- wurtzite AlN (P63mc), Ir on Al's site, in its lowest form at each charge: hybrid DFT (HSE06) (remark: not checked against measurements) CTL (+1/0) referenced to the valence band edge, cell volume changed hydrostatically by -1.5% 2.313 eV, CTL (+1/0) referenced to the valence band edge, cell volume changed hydrostatically by +1.5% 2.267 eV, defect level E(+1/0) − E_v, (001) biaxial strain of -2% 2.531 eV, defect level E(+1/0) − E_v, (001) biaxial strain of +2% 2.013 eV, ε(+1/0) − E_VBM for the lowest-energy orientation under [100] uniaxial stress at -1% strain 2.381 eV, ε(+1/0) − E_VBM for the lowest-energy orientation under [100] uniaxial stress at +1% strain 2.273 eV
- 4H-silicon carbide, Mn-on-Si substitution (MnSi), minimum-energy configuration at every charge state: hybrid DFT (HSE06) (remark: a doubtful electronic state; its two charges lie on unlike sites or axes; not checked against measurements) CTL (0/-1) referenced to the valence band edge, cell volume changed hydrostatically by -1.5% 1.682 eV, CTL (0/-1) referenced to the valence band edge, cell volume changed hydrostatically by +1.5% 1.594 eV, defect level E(0/-1) − E_v, (001) biaxial strain of -2% 1.767 eV, defect level E(0/-1) − E_v, (001) biaxial strain of +2% 1.174 eV, CTL (0/-1) referenced to the valence band edge at +1% strain, uniaxial loading along [100] 1.518 eV